DFT results

With LAK, we obtain for PdPtPI [No. 156] (on the lattice of PdPtAsI) a DOS near E$_F$ (about ±0.2 eV) of 0.717 states/eV per atom.
With DFT (r2SCAN), we obtain for HfZrN2 [P4/mmm] (+1.6% biaxial strain in the (001) plane, other dimensions held) a DOS near E$_F$ (about ±0.2 eV) of 0.317 states/eV per atom, a mean magnitude of the group velocity on the Fermi surface of 9.972 10⁵ m/s, an energy relative to the unstrained structure of 11.82 meV per atom and a mean in-plane normal stress in the tension-positive convention of 9.990 GPa.
With DFT (LDA), we obtain for ordered Ta$_{0.5}$Nb$_{0.5}$C [No. 166] (+3.6% biaxial strain in the (0001) plane) a DOS near E$_F$ (about ±0.2 eV) of 0.373 states/eV per atom and a mean magnitude of the group velocity on the Fermi surface of 6.998 10⁵ m/s.
With DFT (PBE), we obtain for Ge$_2$Al$_2$S$_5$ [No. 164] (remark: doubtful) a DOS near E$_F$ (about ±0.2 eV) of 0.035 states/eV per atom.